Calculated properties

HSE06 on r2SCAN geometries predicts that the (111) intrinsic SF in a zincblende GaAs₀.₇₅P₀.₂₅ mixed crystal with randomly distributed alloy atoms (local composition same as the bulk alloy (unsegregated)) (remark: the same calculation in r2SCAN missed its lab check) has a fault energy γ of 41.6 mJ/m².